{"compound": "monoclinic Y₂GeO₅(201̄) on top of monoclinic La₂SiO₅(010)", "method": "r2SCAN+rVV10", "ideal work of separation (W_sep) [J/m²]": 1.90, "minimum atom–atom distance between film and substrate [Å]": 2.24, "interfacial dipole energy [eV]": 0.35}
{"compound": "In₀.₂₅Al₀.₇₅As₀.₆₈₇₅Sb₀.₃₁₂₅/InₓGa₁₋ₓAs (x = 0.5) grown on InP(001)", "method": "HSE06 + spin-orbit coupling", "ΔEc (In₀.₅Ga₀.₅As relative to In₀.₂₅Al₀.₇₅As₀.₆₈₇₅Sb₀.₃₁₂₅) [eV]": -0.900, "ΔEv (In₀.₂₅Al₀.₇₅As₀.₆₈₇₅Sb₀.₃₁₂₅ relative to In₀.₅Ga₀.₅As) [eV]": -0.018, "calculated band gap Eg of In₀.₂₅Al₀.₇₅As₀.₆₈₇₅Sb₀.₃₁₂₅ [eV]": 1.570, "calculated band gap Eg of In₀.₅Ga₀.₅As [eV]": 0.652}
{"compound": "Sn(100) on a Si₃N₄(101̄0) (β-silicon nitride structure) substrate", "method": "r2SCAN+rVV10", "remark": "this method failed its lab check", "separation work [J/m²]": 1.54, "adhesion work (no more than twice the surface energy of the metal) [J/m²]": 1.19, "θc [°]": 0}
{"compound": "monoclinic Li₃TaO₄(001) with a cubic Pd(100) overlayer", "method": "r2SCAN+rVV10 with HSE06 band edges", "remark": "this method failed a lab check: a barrier's change between two metals on one substrate", "Schottky barrier Φn [eV]": 2.72, "Schottky barrier Φp [eV]": 3.44}
{"compound": "In(101) on a Sr-terminated SrHfO₃(101) (orthorhombic perovskite structure) substrate", "method": "r2SCAN+rVV10", "remark": "this method failed a lab check: a work of adhesion's change between two substrates", "separation work [J/m²]": 0.77, "adhesion work (no more than twice the surface energy of the metal) [J/m²]": 0.77, "θc [°]": 61}
{"compound": "Sr₀.₈Dy₀.₂O₁.₁ gate dielectric on GaN", "method": "r2SCAN with hybrid band edges", "remark": "a learned potential made the glass; this method failed a lab check: barrier for electrons; 4f levels left out", "ΔEc (Sr₀.₈Dy₀.₂O₁.₁ relative to GaN) [eV]": 1.261}
{"compound": "rhombohedral GeSb₂Te₄(0001) on top of rhombohedral MgAl₂Se₄(0001)", "method": "r2SCAN+rVV10", "ideal work of separation (W_sep) [J/m²]": 0.20, "minimum atom–atom distance between film and substrate [Å]": 3.71, "interfacial dipole energy [eV]": 0.10}
{"compound": "monolayer BiOI on PtTe", "method": "r2SCAN+rVV10", "work per unit area to rigidly separate the interface [J/m²]": 0.252, "vertical separation dz at the interface [Å]": 3.642, "contact work function [eV]": 4.776, "vacuum level (VL) shift due to the added sheet [eV]": -0.043}
{"compound": "Tl(0001) on a WO₃(010) (monoclinic tungsten trioxide structure) substrate", "method": "r2SCAN+rVV10", "film–substrate separation [Å]": 1.74}
{"compound": "cubic TbHg(110) on top of orthorhombic Sr₂PdO₃(001)", "method": "r2SCAN+rVV10", "remark": "this method failed a lab check: work of separation", "ideal work of separation (W_sep) [J/m²]": 1.67}
{"compound": "rhombohedral Al₂O₃(0001) with a cubic Al(111) overlayer", "method": "r2SCAN+rVV10 with HSE06 band edges", "remark": "this method failed a lab check: a barrier's change between two metals on one substrate", "Schottky barrier Φn [eV]": 4.10, "Schottky barrier Φp [eV]": 4.10, "expt.": "Al on Al2O3: Schottky barrier for electrons = 1.92 eV (film, 298 K, evaporated oxide, counterelectrode interface, photoemission)"}
{"compound": "tetragonal BaHCl(001)/tetragonal AlInP₂(100) [zincblende (110)] interface", "method": "r2SCAN+rVV10 with HSE06 band edges", "ΔEv (BaHCl relative to AlInP₂) [eV]": -1.54, "ΔEc (BaHCl relative to AlInP₂) [eV]": 0.71}
{"compound": "Re(0001) on a BN(110) (zinc blende structure) substrate", "method": "r2SCAN+rVV10", "remark": "this method failed its lab check", "separation work [J/m²]": 2.89, "adhesion work (no more than twice the surface energy of the metal) [J/m²]": 2.89, "θc [°]": 96}
{"compound": "Hf₀.₆Ho₀.₄O₁.₈ gate dielectric on GaN", "method": "r2SCAN with hybrid band edges", "remark": "a learned potential made the glass; this method failed a lab check: barrier for electrons; 4f levels left out", "ΔEc (Hf₀.₆Ho₀.₄O₁.₈ relative to GaN) [eV]": 1.686}
{"compound": "Si(001) with a Cr₃Si overlayer, with segregated Ge", "method": "r2SCAN", "interfacial energy [J/m²]": 1.81}
{"compound": "P-6m2 WC(10-10) on Fd-3m CoAl2O4(100)", "method": "r2SCAN+rVV10 with HSE06 band edges", "remark": "this method failed a lab check: a barrier's change between two metals on one substrate", "Schottky barrier Φn [eV]": 2.58, "Schottky barrier Φp [eV]": 2.51}
{"compound": "hexagonal MnTe(101̄2) on top of monoclinic AsS₂(100)", "method": "r2SCAN+rVV10", "ideal work of separation (W_sep) [J/m²]": 0.62, "minimum atom–atom distance between film and substrate [Å]": 2.44, "interfacial dipole energy [eV]": -0.09}
{"compound": "cubic LaAlO₃(110) (distorted by relaxation) on top of cubic Ir(110)", "method": "r2SCAN+rVV10", "remark": "an idealized interface; this method failed its lab check", "inverse interfacial capacitance density at fixed ionic positions [m²/F]": -0.1, "excess equivalent oxide thickness Δteq at fixed ionic positions [Å]": 0.0}
{"compound": "tetragonal V₈N(100) on top of rhombohedral LaAlO₃(112̄0)", "method": "r2SCAN+rVV10", "remark": "this method failed a lab check: work of separation", "ideal work of separation (W_sep) [J/m²]": 2.59}
{"compound": "cubic Gd₂O₃(110)/cubic RbCaF₃(110) interface", "method": "r2SCAN+rVV10 with HSE06 band edges", "remark": "4f levels left out", "ΔEv (Gd₂O₃ relative to RbCaF₃) [eV]": 2.76, "ΔEc (Gd₂O₃ relative to RbCaF₃) [eV]": -0.56}
{"compound": "largely disordered Ca₃Pb/ZrO₂ interface, with 2 interfacial O atoms per nm²", "method": "r2SCAN", "remark": "a learned potential made the glass", "work function Φ of the detached electrode [eV]": 3.157, "unrelaxed Wad [J/m²]": 3.938}
{"compound": "Pt(001) on a SrF₂(111) (fluorite structure) substrate", "method": "r2SCAN+rVV10", "film–substrate separation [Å]": 2.35}
{"compound": "monolayer MoS₂ supported on Tl(101̄0)", "method": "r2SCAN+rVV10 with HSE06 band edges", "remark": "this method failed a lab check: a barrier's change between two contacts, against spectra", "Schottky barrier Φn [eV]": 0.249, "Schottky barrier Φp [eV]": 1.829}
{"compound": "SiO₂(101) [P4₁2₁2] (distorted by relaxation) on top of hexagonal Ti(0001)", "method": "r2SCAN+rVV10", "remark": "this method missed its lab check", "static dielectric constant κ of the film's parent bulk crystal perpendicular to the interface": 4.01, "bulk ε∞ of the film material along the surface normal": 2.25}
{"compound": "orthorhombic Bi₂TeO₆(010) with a cubic LaZn(100) overlayer", "method": "r2SCAN+rVV10 with HSE06 band edges", "remark": "this method failed a lab check: a barrier's change between two metals on one substrate", "Schottky barrier Φn [eV]": 0.50, "Schottky barrier Φp [eV]": 2.47}
{"compound": "cubic RuSi(110) on top of cubic Si(110)", "method": "r2SCAN+rVV10", "ideal work of separation (W_sep) [J/m²]": 3.07, "minimum atom–atom distance between film and substrate [Å]": 2.25, "interfacial dipole energy [eV]": 0.34}
{"compound": "β-(AlₓGa₁₋ₓ)₂O₃ (x = 0.125)/β-Ga₂O₃ grown on β-AlIn₀.₂₅Ga₀.₇₅O₃(010)", "method": "a dielectric-dependent hybrid + spin-orbit coupling", "remark": "this method failed a lab check: barrier for holes", "ΔEv (β-Al₀.₂₅Ga₁.₇₅O₃ relative to β-Ga₂O₃) [eV]": 0.031}
{"compound": "ZnO(0001̄) with a Pt₃Pb overlayer", "method": "r2SCAN", "interfacial energy [J/m²]": 0.75}
{"compound": "AlAs/Zn₀.₇₅Mg₀.₂₅S₀.₁₈₇₅Se₀.₈₁₂₅ grown on Ge(110)", "method": "HSE06 + spin-orbit coupling", "remark": "this method failed a lab check: barrier for electrons", "ΔEc (Zn₀.₇₅Mg₀.₂₅S₀.₁₈₇₅Se₀.₈₁₂₅ relative to AlAs) [eV]": -0.152}
{"compound": "ZnO(101̄0) with a Ti₄P₃ overlayer", "method": "r2SCAN with HSE06 band edges", "remark": "this method failed its lab check", "Schottky barrier Φn [eV]": -0.19, "Schottky barrier Φp [eV]": 2.69}
{"compound": "InP(110) with an AuAl₂ overlayer", "method": "r2SCAN", "interfacial energy [J/m²]": 0.46}
{"compound": "orthorhombic NiSb₂(010) on top of orthorhombic TiGe₂(111)", "method": "r2SCAN+rVV10", "ideal work of separation (W_sep) [J/m²]": 1.48, "minimum atom–atom distance between film and substrate [Å]": 2.31, "V_CPD [eV]": 0.31}